{"formula": "amorphous form of InGaZnO4", "case": "O atom (neighbours Ga at 1.85 Å (which has 4 O), Ga at 1.90 Å (4 O), In at 2.20 Å (4 O); 2.97 Å from the defect) at an O vacancy (charge +1; the missing O was bonded to 1 In and 3 Zn; nearest metals Zn at 1.9 Å, Zn at 2.0 Å, In at 2.2 Å, Zn at 2.4 Å and Ga at 3.4 Å)", "xc": "HSE06 on r2SCAN geometries", "remark": "a learned potential made the glass; it may ionize in a larger cell; this form is never the stable one in HSE06", "net s spin on the atom (in its PAW sphere) [electrons]": 0.013, "net p spin on the atom (in its PAW sphere) [electrons]": 0.055}